Calculated properties

Ga2La3Zn4 (C2/m) was studied in r2SCAN, where its average Bader volume of La equals 23.9 Å³, its average Bader volume of Zn equals 21.7 Å³ and its average Bader volume of Ga equals 25.5 Å³.

Within r2SCAN, AlLaPdPt (P-6m2) is found to have an average Bader volume of La of 21.8 Å³, an average Bader volume of Pd of 23.4 Å³, an average Bader volume of Pt of 28.4 Å³ and an average Bader volume of Al of 9.4 Å³.

Within r2SCAN, GeNiY2 (P2_1/m) is found to have an average Bader volume of Y of 16.8 Å³, an average Bader volume of Ni of 24.0 Å³ and an average Bader volume of Ge of 29.3 Å³.

Al2Si4Y3 (C2/m) was studied in r2SCAN, where its average Bader volume of Y equals 16.1 Å³, its average Bader volume of Al equals 11.8 Å³ and its average Bader volume of Si equals 26.4 Å³.